Computed values

Calculations on tetragonal ZnNaP (P4/nmm) with DFT-PBEsol yield a calculated band gap of 0.87 eV. With DFT-PBE, we obtain for trigonal MoZrN2 (P3m1) a density of states within about 0.2 eV of the Fermi level of 0.534 states/eV per atom. With PET-OMat-S (machine-learned potential), we obtain for tetragonal ordered Mg0.6Zn0.4O (I4/mmm) a volume of 9.9 Å³/atom. With rSCAN, we obtain for half-Heusler TiPtSn (F-43m) a calculated smallest direct gap of 1.632 eV. Calculations on In2GaP2Sb (Imm2) (on the lattice of In2GaAs2Sb) with DFT-r2SCAN yield a lowest optical phonon at the zone centre (negative if imaginary) of 65.50 cm⁻¹. With vdW-DF, we obtain for a 2D form of GeBiSbS4 (uniaxial strain ε_yy = +1%, y in-plane and ⊥ shortest lattice vector) (remark: doubtful) a work function of 6.33 eV. With HSE06@PBE, we obtain for a 2D form of GeS an ionization potential of 5.54 eV. Calculations on SiGe3O8 (C2) with PBE0 yield a calculated smallest direct gap of 6.466 eV. Calculations on rhombohedral ordered Mg0.5Zn0.5HfO3 (R3) with HSE03 yield a calculated band gap of 5.78 eV. Calculations on CaCo4O8 (R-3m) with DFT-PBE (remark: doubtful) yield a density of states within about 0.4 eV of the Fermi level of 0.556 states/eV per atom and a spin polarisation near the Fermi level of -65.32 %. Calculations on tetragonal ordered AlAs0.25Sb0.75 (I-42m) with DFT-PBEsol (remark: doubtful) yield a static dielectric constant of 13.1. Calculations on monoclinic TiZr2N3 (P21/m) ((010)-plane biaxial strain: +1%) with DFT-PBEsol yield a volume of 11.2 Å³/atom. Calculations on cubic RuGe (Pm-3m) (keeping the RuSi lattice) with DFT (LDA) (remark: without LO-TO splitting) yield a highest zone-center phonon of 219 cm-1. Calculations on Fe5Co2PdNi2 (P4/mmm) with PET-OMat-S (machine-learned potential) yield a volume of 12.0 Å³/atom. Calculations on hexagonal ordered WS0.5Se1.5 (P-6m2) with DFT (LDA) (remark: doubtful: it includes the strain energy of another functional's geometry) yield an energy relative to the P-3m1 order with 20% unlike pairs of 1.876 meV/atom. Calculations on a 2D form of WSeTe with DFT-PBEsol (remark: doubtful) yield an electron affinity of 3.97 eV. Calculations on SiGe (Cm) (+2.4% uniaxial strain along [010]) with DFT-PBEsol yield a volume of 21.7 Å³/atom. Calculations on monoclinic ordered TiSi0.5Ge0.5 (P2/m) (under uniaxial strain of -3.6% in the [100] direction, other dimensions fixed) with DFT-PBE yield a density of states within about 0.2 eV of the Fermi level of 0.559 states/eV per atom, an energy relative to the unstrained cell of 12.21 meV/atom and a uniaxial stress, positive in tension of -7.603 GPa. Calculations on a 2D form of VSe2 (+1% equibiaxial in-plane strain) with DFT-PBEsol yield a magnetic moment of 0.33 μB/atom. With DFT-PBEsol, we obtain for Mn4Ga3Al (Pmmm) a volume of 12.8 Å³/atom. With DFT-PBEsol, we obtain for rhombohedral CdPbTe2 (R-3m) (-2.4% [0001] uniaxial strain) a density of states within about 0.2 eV of the Fermi level of 0.112 states/eV per atom. Calculations on monoclinic WZrHf2N4 (P2/m) with DFT-PBEsol yield a density of 12.90 g/cm³, a mean distance to the nearest neighbour of 2.215 Å, a lattice constant a of 5.439 Å, a lattice constant b of 3.166 Å, a lattice constant c of 5.466 Å and a β of the conventional cell of 109.7 °. Calculations on cubic ordered In0.75Ga0.25P (P-43m) with DFT-PBEsol yield a Poisson's ratio (Hill average) of 0.283, a Vickers hardness (empirical estimate) of 5.395 GPa, a longitudinal speed of sound in a polycrystal of 5.039 km/s, a transverse speed of sound in a polycrystal of 2.772 km/s and an elastic Debye temperature of 318.8 K. Calculations on Mo2SeTe3 (P3m1) (+1.5% uniaxial strain along [11-20]) with rev-vdW-DF2 yield a volume of 24.3 Å³/atom.